First-principles data

Q: What does r2SCAN+rVV10 give for a RbHoS2(11-20)/hexagonal MoTe2(0001) stack, lattice match 2?
A: The work of separation is 0.303 J/m², the shortest distance across is 3.55 Å and the interface dipole is -0.333 eV.

Task: estimate the r2SCAN+rVV10 result for the WC-terminated W2C(110)/Na(110) interface.
Answer: work of separation 1.58 J/m², work of adhesion (at most twice the metal's surface energy) 0.526 J/m², contact angle 0 degrees and spacing 1.69 Å

Task: estimate the r2SCAN+rVV10 with HSE06 band edges result for LiCoO2(10-14) with a Fe3Al(100) overlayer (remark: this method failed a lab check: a barrier's change between two metals on one substrate).
Answer: electron barrier 1.79 eV and hole barrier 2.46 eV

Task: estimate the r2SCAN+rVV10 with HSE06 band edges result for a bilayer with GaSe on top of SnS.
Answer: electron barrier from the lower sheet into the upper -0.411 eV

Q: What does r2SCAN+rVV10 with HSE06 band edges give for B(01-12) on CaO(100)?
A: The valence offset (film less substrate) is 3.53 eV and the conduction offset (film less substrate) is 0.276 eV.

Task: estimate the r2SCAN+rVV10 result for a NiMnSb(111)/FeNi(101) stack.
Answer: work of separation 3.30 J/m², shortest distance across 2.44 Å and contact potential -1.53 eV

Task: estimate the r2SCAN+rVV10 result for P-6m2 WC(10-10) on P4mm PbTiO3(100).
Answer: shortest distance across 2.08 Å and interface dipole 0.713 eV

Q: What does r2SCAN+rVV10 with HSE06 band edges give for Ca2SiO4(010) on trigonal SiO2(10-10), lattice match 3?
A: The valence offset (film less substrate) is 1.59 eV and the conduction offset (film less substrate) is -0.347 eV.

Task: estimate the r2SCAN+rVV10 with HSE06 band edges result for InAs(100) with a NbPd3(001) overlayer (remark: this method failed a lab check: a barrier's change between two metals on one substrate).
Answer: electron barrier -0.0358 eV and hole barrier 0.327 eV

Q: What does r2SCAN with HSE06 band edges give for TaSi2/AlSb(110) (remark: this method failed a lab check: a barrier's change between two contacts on one III–V crystal; this method failed a lab check: a barrier's change between two nitrides or other such compounds on Si or Ge)?
A: The electron barrier is 0.914 eV and the hole barrier is 0.657 eV.

Q: What does r2SCAN+rVV10 with HSE06 band edges give for Fm-3m HoN(100) on P42/mnm SnO2(100) (remark: 4f levels left out)?
A: The valence offset (film less substrate) is 3.35 eV and the conduction offset (film less substrate) is 1.33 eV.

Task: estimate the r2SCAN+rVV10 result for a Pd2Ge(10-11)/Na2S(110) stack.
Answer: shortest distance across 2.40 Å and interface dipole 1.43 eV

Q: What does r2SCAN meta-GGA give for AgIn(SeO4)2 (C2/m)?
A: The net magnetic moment is 0.0 μB per atom.

Task: estimate the r2SCAN+rVV10 result for P63/m Nb3Te4(10-10) on Fm-3m Cu(111), fit 2.
Answer: work of separation 1.56 J/m², shortest distance across 2.48 Å and contact potential -1.12 eV

Task: estimate the r2SCAN+rVV10 with HSE06 band edges result for LaP(100) on cubic GeTe(100), lattice match 2.
Answer: valence offset (film less substrate) -0.455 eV and conduction offset (film less substrate) -0.663 eV

Q: What does r2SCAN+rVV10 give for a Ta2Ni(110)/Si2CN4(100) stack (remark: this method failed a lab check: work of separation)?
A: The work of separation is 2.60 J/m².

Task: estimate the r2SCAN meta-GGA result for intermetallic Na3Pd (Fm-3m).
Answer: volume 23 Å³ per atom

Task: estimate the r2SCAN+rVV10 with HSE06 band edges result for RbCl(100) on PbTe(100), lattice match 2.
Answer: valence offset (film less substrate) -2.72 eV and conduction offset (film less substrate) 3.18 eV

Q: What does HSE06 with r2SCAN's spin-orbit shift give for WSe2 on PtSTe?
A: The calculated lower sheet's gap is 1.23 eV and the calculated upper sheet's gap is 1.72 eV.

Task: estimate the r2SCAN+rVV10 with HSE06 band edges result for Cmc21 Cs2S3(110) on P63/mmc InSe(0001).
Answer: valence offset (film less substrate) 0.902 eV and conduction offset (film less substrate) 2.20 eV

Q: What does r2SCAN+rVV10 give for a Ru2B3(10-10)/Mg(10-11) stack?
A: The work of separation is 2.99 J/m², the shortest distance across is 2.33 Å and the contact potential is 1.24 eV.

Task: estimate the HSE06 with r2SCAN's spin-orbit shift result for LaOCl on SiH.
Answer: calculated lower sheet's gap 2.91 eV and calculated upper sheet's gap 5.90 eV

Task: estimate the r2SCAN with hybrid band edges result for amorphous B0.9Ti0.1O1.55 on GaN (remark: a learned potential made the glass; this method failed a lab check: barrier for electrons).
Answer: electron barrier 2.95 eV

Task: estimate the r2SCAN+rVV10 with HSE06 band edges result for I4/mmm TiGa3(101) on Fm-3m Rb2S(111), fit 2 (remark: this method failed a lab check: a barrier's change between two metals on one substrate).
Answer: electron barrier 0.706 eV and hole barrier 2.25 eV

Task: estimate the r2SCAN+rVV10 result for a Ba2SnO4(001)/orthorhombic SrZrO3(010) stack.
Answer: work of separation 2.57 J/m², shortest distance across 2.13 Å and interface dipole -1.87 eV

Q: What does r2SCAN+rVV10 with HSE06 band edges give for Pm-3m RbGeI3(110) on Fd-3m Ge(110)?
A: The valence offset (film less substrate) is 0.453 eV and the conduction offset (film less substrate) is 0.140 eV.

Task: estimate the r2SCAN+rVV10 with HSE06 band edges result for hexagonal MoS2(0001) with a TaAs2(100) overlayer (remark: this method failed a lab check: a barrier's change between two metals on one substrate).
Answer: electron barrier 0.472 eV and hole barrier 0.974 eV

Task: estimate the r2SCAN+rVV10 result for a MoP2(010)/Ti3AlN(110) stack.
Answer: work of separation 4.21 J/m², shortest distance across 2.37 Å and contact potential 1.54 eV

Q: What does r2SCAN+rVV10 give for TiAl(101) on HfC(001) (rock salt structure)?
A: The work of separation is 2.57 J/m², the work of adhesion (at most twice the metal's surface energy) is 2.57 J/m², the contact angle is 75.2 degrees and the spacing is 1.79 Å.

Task: estimate the r2SCAN+rVV10 with HSE06 band edges result for GeSe(100) with a Cu(111) overlayer (remark: this method failed a lab check: a barrier's change between two metals on one substrate).
Answer: electron barrier 0.674 eV and hole barrier 0.658 eV

Q: What does r2SCAN+rVV10 with HSE06 band edges give for InAs(111)A with a WN(0001) overlayer (remark: this method failed a lab check: a barrier's change between two metals on one substrate)?
A: The electron barrier is -0.131 eV and the hole barrier is 0.422 eV.

Task: estimate the r2SCAN+rVV10 result for Fm-3m Pt(100) on P63cm GdInO3(10-10) (remark: this method failed a lab check: work of separation).
Answer: work of separation 1.81 J/m²